Formula  Space group  Functional  net spin moment [Bohr magnetons per atom]
Co2O(PO4)  C2/c  r2SCAN+U  0.00